compound	space group	case	theory	remark	result
CsKBaMnBr6	P3m1	-	HSE06	-	volume per atom 42.3 Å3/atom
Ag2NiSi	P63/mmc	-	WC	-	DOS near EF (about ±0.2 eV) 0.461 states/eV per atom
SrPdF6	Fm-3m	+1% biaxial strain in the (001) plane	r2SCAN	without LO-TO splitting	highest phonon wavenumber at q = 0 (without LO–TO splitting) 611 cm⁻¹
LiVCoAl	F-43m, #216	-	revPBE0	-	volume per atom 11.6 Å3/atom
BaHBrCl	Pm, #6	+1% isotropic strain within the (001) plane	sX-LDA	-	calculated electronic band gap 5.64 eV
Rb2H2Te	C2/c, #15	-	PET-OMat-S (machine-learned potential)	-	volume per atom 31.9 Å3/atom
Mg3Hg4S5Se2	R3m, #160	-	HSEsol	-	calculated electronic band gap 1.05 eV
Li2ZnSnTe4	I-42m	-	BEEF-vdW	-	direction-averaged hole mass mh (harmonic mean) 0.297 m₀